Within DFT-LDA, SrVF6 in Fm-3m, no. 225 is found to have a calculated band gap of 0.00 eV.